DFT results

| Formula | Space group | Method | Remark | Result |
|---|---|---|---|---|
| N2 Ti1 Y2 | C2 | r2SCAN meta-GGA | - | maximum magnetic moment on an individual atom 0.06 Bohr magnetons; volume magnetization μ0M 0.01 T; magnitude of the spin polarisation P at the Fermi energy 2 % |
| Ca1 O8 V3 | C2/m | HSE06 hybrid DFT | the magnetic order is undecided | maximum magnetic moment on an individual atom 0.77 Bohr magnetons; volume magnetization μ0M 0.07 T; magnetic energy difference ΔE = E_other − EFM (lowest-energy other order) 0.0 meV per magnetic atom |
| SrYO2 | Pca21 | r2SCAN meta-GGA | the magnetic order is undecided | maximum magnetic moment on an individual atom 0.01 Bohr magnetons; volume magnetization μ0M 0.01 T; magnitude of the spin polarisation P at the Fermi energy 13 % |
| O4 Sr1 Ti3 | Immm | r2SCAN+U | - | maximum magnetic moment on an individual atom 0.59 Bohr magnetons; volume magnetization μ0M 0.00 T |